First-principles data

fluorinated anatase TiO2(001), with 4.7 terminal F per nm², after adsorbing 1.6 HF per nm², 1.28 nm² cell by r²SCAN+rVV10 (remark: a rebuilt layer, which a real surface needn't reach; from a provisional projection) -> ICOHP_avg,before of retained Ti–O back bonds for surface Ti that ends up bonded to 1 added F -4.51 eV, mean ICOHP of the intact Ti–O back bonds after modification, for surface Ti bonded to 1 added F -4.31 eV